We ran DFT-r2SCAN on a cobalt interstitial defect in θ-aluminum oxide [No. 12] (most stable configuration on the diffusion path) (remark: a rival form or path lies close; not checked against measurements) and found that its defect relaxation volume for q = 0 is 12.1 Å^3.
When a bilayer of GaSe-type GaInSe2 (Se-Ga-In-Se from the bottom) on GaSe-type GaInSe2 (Se-In-Ga-Se from the bottom) sliding from AbbA BaaB to AbbA CbbC stacking (stacking sequence read from the bottom up, capital letters denote anions) is calculated with optB86b-vdW (remark: not checked against measurements), the in-plane lattice constant held at the single-layer value is 3.893 Å.
We ran DFT-PBEsol on the band of the symmetric N-H stretch of weakly hydrogen-bonded NH2 bonded to two Hf (one mode per cell) at the reacting site after the step N-H* + MoO2Cl2 → N-MoO2Cl* + HCl on aminated monoclinic HfO2(001) with 3.8 bridging NH2 and 3.8 bridging OH per square nanometre (supercell cross-section 1.1 nm²) (remark: not checked against measurements; the product may have lower forms) and found that its IR band intensity per simulation cell (electric field along the surface normal) is 10 km/mol.
When gaseous InCl2(hfac) (name: dichloro(hexafluoroacetylacetonato)indium) is calculated with ωB97M-V//ωB97X-D3(BJ), the weight of C-centered 2p orbitals in the relaxed anion's excess-electron orbital is 64 %, the weight of O-centered 2p orbitals in the relaxed anion's excess-electron orbital is 27 %, the weight of F-centered 2p orbitals in the relaxed anion's excess-electron orbital is 4 % and the √⟨r²⟩ of the excess-electron orbital at the anion's equilibrium structure is 1.9 Å.
When the reaction Al(EtCp)Cl* → Al(EtCp)* + Cl* on Al-terminated Ni2Al3(10-11) is calculated with r²SCAN+rVV10//rev-vdW-DF2 (remark: the same calculation in rev-vdW-DF2 missed its lab check), the intrinsic activation energy of the surface step, from the adsorbed reactant is 0.20 eV.
When boron at the silicon position complexed with hafnium at the silicon position in α-quartz silica (charge 0, spin 1/2, about C1 symmetry, nucleus: Si with 4 O at 1.60 to 1.62 Å, 3.35 Å from the atom with the most spin) is calculated with PBEsol on HSE06 geometries (remark: the isotropic part lacks core polarization), the isotropic part of the ²⁹Si hyperfine tensor is 1.04 MHz and the anisotropic ²⁹Si hyperfine constant b (A∥ = a + 2b) is -0.30 MHz.
When the reaction H2O(g) + C2H5* → OH* + C2H6(g) (exchange with a surface group; the molecule's H atom bonds to the surface group's C atom, and the rest of the molecule stays on the surface) at a surface Ga atom on otherwise clean GaN(11-20) (a neighbouring N bears H, 1.14 nm² cell) is calculated with r²SCAN+rVV10, the R(H-C) in the transition-state geometry, new bond is 1.30 Å, the d(O–H) at the TS (bond cleaved) is 1.40 Å, the d(Ga–C) at the TS (bond cleaved) is 2.11 Å and the lower bound on ν_imag at the transition state is 897 cm-1.
When ZnO (wurtzite), Ca content 8.33% of cation sites ((0001) film biaxially strained by -1%, one Zn44Ca4O48 SQS, P reversal in 48 f.u., lowest path found, path unconstrained) is calculated with DFT-PBEsol (remark: not checked against measurements), the energy barrier for polarization reversal is 53.9 meV per formula unit.
We ran DFT-HSE06 on an O vacancy with 2 N in place of 2 O beside it near the interface of Al2SiO5 on GaN(0001) (0.8 Å deep in a-Al2SiO5 on Ga-face GaN (0001), interface 1) (remark: one site in one model; a lower structure may be missing; involves a charge at which two N have bonded as N2 or its anion; the defect moves or rebonds away from this site; includes a wider rearrangement of the stack; an unsure charge correction; not checked against measurements) and found that its passivation energy with atoms taken from or released to N2 and O2 molecules, EF at mid-gap of GaN (negative exothermic) is 7.57 eV.
When a wurtzite Al0.67Sc0.33N(0001) capacitor with short-circuited Mo(110) electrodes (8 cation planes thick, ordered alloy with zigzag chains of the rarer cation, bcc Mo strained to fit the film, single domain, with Si in place of all the outermost cations at its top interface, polarized away from the top interface) is calculated with RPBE on r²SCAN+rVV10 geometries (remark: not checked against measurements; an interface reacted), the shift in the top-electrode electron injection barrier, referenced to the stoichiometric interface is -0.24 eV.
When c-CeO2(111) (fluorite, Fm-3m, free-standing slab, 6 cation layers) (1×2, bare, 2 Gd for Ce and 1 O vacancy per cell (102 Å²), dopants in the cation layer just beneath the outermost one) is calculated with r²SCAN+rVV10 (remark: not checked against measurements), the ⟨ECoN⟩ of Gd is 7.4, the mean Gd–ligand bond length is 2.359 Å, the average Bader effective charge of Gd is 2.13 e, the closest Gd···Gd contact distance is 3.81 Å, the distance from the O vacancy to the nearest Gd atom is 2.48 Å and the average change in bond vectors far from the dopants is 0.00 Å.
When a parallel-aligned GaSe homobilayer halfway along the AbbA BccB to AbbA CaaC switching pathway (out-of-plane pressure of 2 GPa, stacking labeled bottom to top, anions in uppercase) is calculated with DFT (LDA) (remark: not checked against measurements), the energy (enthalpy) referenced to the AbbA BccB stacking is 33.87 meV per unit cell and the interlayer distance between facing atomic planes is 2.950 Å.
When P on O's site in wurtzite ZnO [P63mc] (net spin 0 μB at charge +3 and 1 μB at charge +2, in a metastable form at charge +3) is calculated with HISS (remark: the same atoms are lower as another defect; a lower electronic state was found; it has rearranged away from the named sites; one charge is never the lowest (negative U); from an extrapolated curve; such values missed their lab check), the E_rel (q = +2, from the q = +3 geometry) is 2.01 eV.
When an O atom (bonded to 1 Ga and 3 Zn; 3.45 Å from the defect) at an O vacancy holding one H (charge -1; as H on metal; the missing O was bonded to 4 Zn; nearest metals Zn at 1.6 Å, Zn at 1.8 Å, Zn at 2.1 Å, Zn at 2.3 Å and Zn at 3.1 Å) in amorphous ternary oxide containing gallium and zinc in a mole ratio of 1 to 5 is calculated with LAK on r²SCAN geometries (remark: such values missed their lab check; a learned potential made the glass; it may ionize in a larger cell; metals trap two of the electrons, and in HSE06 such forms are almost never as stable as charge +1), the nuclear quadrupole coupling constant C_Q of ¹⁷O is 3.18 MHz.
When gaseous TiH2Cl (name: chlorodihydridotitanium) is calculated with G0W0@ωB97X-D3(BJ)//ωB97X-D3(BJ) (remark: not checked against measurements), the binding energy of occupied level 7, counted from the highest, with levels of like energy grouped is 13.3 eV and the binding energy of occupied level 8, counted from the highest, with levels of like energy grouped is 24.6 eV.
We ran a mean-field microkinetic model on optB88-vdW//rev-vdW-DF2 (worse than guessing on published processes) on thermal ALD of CoSi2 on Si-terminated CoSi2(111) from Co(EtCp)2, then SiH4, then H2 (doses: 10 Pa for 2 s then 100 Pa for 10 s then 100 Pa for 10 s, with 5 s purges) (remark: this model missed its lab check; growth from the precursor alone may be false; the model has no sink for the precursor's carbon, so any that stays limits growth; unlimited, CVD-like growth from an endless supply of gas, with solid C favoured) and found that its net Si growth per cycle at 300 °C is 0.46 atoms/nm².
When gaseous Co(vtms)(CO)(NO) (name: carbonyl(nitrosyl)(vinyltrimethylsilane)cobalt) is calculated with binary-encounter-Bethe (BEB) theory on G0W0 levels//ωB97X-D3(BJ) (remark: not checked against measurements; spin-contaminated), the electron-impact TICS at 50 eV is 25.9 Å², the electron-impact TICS at 70 eV is 27.9 Å², the electron-impact TICS at 100 eV is 27.8 Å², the electron-impact TICS at 200 eV is 23.1 Å², the electron-impact TICS at 500 eV is 14.2 Å² and the electron-impact TICS at 1000 eV is 8.79 Å².
When the gas-phase dissociative ionization e⁻ + LaCl2(OtBu) → LaCl(OtBu) + Cl⁺ + 2 e⁻ is calculated with PBE0-D3(BJ)//ωB97X-D3(BJ) (remark: not checked against measurements), the thermodynamic threshold (T = 0 K) is 18.18 eV.
When the surface reaction AlBrI2* → AlI2* + Br* on aluminum-terminated D023-ZrAl3(110) is calculated with r²SCAN+rVV10//rev-vdW-DF2 (remark: the same calculation in rev-vdW-DF2 missed its lab check), the intrinsic activation energy of the surface step, from the adsorbed reactant is 0.04 eV and the apparent activation energy relative to the gas-phase reactant is -2.62 eV.
When B substituted at the Ru position in non-crystalline Ru70Ta30 (mean of the per-site values) is calculated with DFT-r2SCAN (remark: not checked against measurements; a learned potential made the glass; sites were chosen for an easy hop of the host's atom), the ΔE‡ for the hop into a neighboring Ru vacancy is 0.62 eV.
When an In atom (bonded to 5 O at 2.07 to 2.22 Å) in amorphous ternary oxide containing indium and zinc in a mole ratio of 1 to 2 (non-defective cell, melt-quench realization 6) is calculated with HSE06 on r²SCAN geometries (remark: such values missed their lab check, which had only other elements; a learned potential made the glass), the ¹¹⁵In quadrupolar coupling constant C_Q is 398 MHz.
When the surface reaction SiF2CH3* → CH3* + SiF2* on the Si termination of HfSi(210) indexed with b < c < a is calculated with harmonic transition-state theory on r²SCAN+rVV10//rev-vdW-DF2 (remark: the same calculation in rev-vdW-DF2 missed its lab check on barriers), the log10 of the forward rate constant in s⁻¹ at 200 °C is 1.7, the log10 of the forward rate constant in s⁻¹ at 300 °C is 3.6, the log10 of the forward rate constant in s⁻¹ at 400 °C is 5.0 and the lg(k_rev/s⁻¹) at 300 °C, site-normalised, unit coverages is 10.9.
We ran rev-vdW-DF2 on Si3H8 on Co/Si-terminated CoSi(100) in the presence of preadsorbed PF3 (4.3 × 10¹⁴ cm⁻²) (cell cross-section 1.17 nm^2) (remark: this method missed its lab check on clean surfaces; an adsorbate has partly split; an adsorbed state may be short-lived; it may split as it lands) and found that its change in adsorption energy relative to the clean surface (positive = weaker binding) is 2.29 eV.
We ran DFT-r2SCAN on an extra Mg atom in amorphous Ru80P20 (relaxed from the largest voids, mean over sites) (remark: not checked against measurements; a learned potential made the glass) and found that its heat of solution relative to bulk Mg is 0.51 eV.
When an ordered monolayer of the alcohol C10H5F17O (R-OH → RO* + ½ H2, R = 1H,1H,2H,2H-perfluorodecyl) on bare Mo(110) (3.58 molecules per nm², 1 per cell) is calculated with rev-vdW-DF2 (remark: this kind of calculation missed its lab check; such tilts were far too large), the chain tilt with respect to the substrate normal is 30 degrees.
When an N atom (bonded to 2 Al at 1.84 to 1.96 Å and 2 Ga at 1.90 to 1.91 Å; 4.6 Å from the defect's centre; 1.3 Å into the Al0.25Ga0.75N from the interface at the N face (000-1) of Al0.25Ga0.75N) at an N vacancy (charge +2; spin moment 1 μB; 5.8 Å into the Al0.25Ga0.75N from the interface at the N face (000-1) of Al0.25Ga0.75N) in a stack of Al0.25Ga0.75N capped with Si3N4 on its polar surfaces is calculated with PBEsol ΔSCF on HSE06 geometries (remark: atoms' shifts narrowly missed their lab check; one small model of the interface), the N 1s core-level shift in the initial-state approximation, with respect to the same atom in the absence of the defect is 1.29 eV and the final-state term of ΔEB(N 1s) relative to the same atom in the defect-free model is 0.14 eV.
We ran DFT-r2SCAN on lithium diffusion via vacancies in RuSi (ruthenium monosilicide) [No. 221] (substitutional on the Ru site, paired with V_Ru) (remark: not checked against measurements; an upper bound; sensitive to the numerical settings; activation energies built on it missed their lab check) and found that its migration barrier in all three dimensions is 3.99 eV and its maximum saddle-point energy of the dopant-moving jumps, with the lowest dopant–vacancy pair as zero is 1.76 eV.
We ran r²SCAN+rVV10 on a surface Ru atom (bonded to 9 Ru, and to O and C of the adsorbate; level with the adsorbate-free surface's top heavy atom; one of 2 alike) beside the adsorbed product of the step W(CO)6 → W(CO)5* + CO* on bare Ru(0001) (coverage 0.99 per nm²) (remark: the product may have lower forms) and found that its minimum bond distance r_min(Ru–Ru) is 2.57 Å, its d_max(Ru–Ru) is 2.77 Å, its Ru(surface)-O(adsorbate) bond distance is 2.20 Å and its Ru(surface)-C(adsorbate) bond distance is 2.30 Å.
When Si2H6 on Ni/Si-terminated NiSi(111) with 6.9 preadsorbed Cl atoms/nm² (cell cross-section 1.16 nm^2) is calculated with optB88-vdW//rev-vdW-DF2 (remark: the same calculation in rev-vdW-DF2 missed its lab check on clean surfaces), the adsorption energy, with more negative values meaning stronger binding is -0.49 eV.
We ran optB88-vdW//rev-vdW-DF2 on CO adsorbed on Si-terminated NiSi2(111) precovered with 10.4 Si per nm² (1.15 nm² cell) (remark: the same calculation in rev-vdW-DF2 missed its lab check on clean surfaces; it binds differently on the clean surface) and found that its change in adsorption energy relative to the clean surface (positive = weaker binding) is 0.02 eV.
We ran PBEsol at r²SCAN's lattice on oxygen at the phosphorus position complexed with a hydrogen interstitial defect in zinc-blende indium phosphide (charge +2, Cs symmetry, local vibrational mode: the 2nd highest of 5, a bend or wag of H across its bond to O) (remark: the structure may be metastable in r2SCAN) and found that its ω_harm (64-site cell, 1 k-point) is 908 cm-1.
We ran LC-ωPBE on dangling bond on a silicon atom with two Si and one O nearest neighbors, in the vicinity of the HfSiO4/Si(001) interface (0.6 Å into the Si from interface 2, the lower (001) face of Si against HfSiO4, total charge 0, reaction: Si• + HCl → Si-Cl + H) (remark: one path at one site in one model; the released atom ends up bonded, not free; an end point may not be fully relaxed; not checked against measurements) and found that its EIS − E(DB⁰) − E(HCl, gas) is 0.82 eV.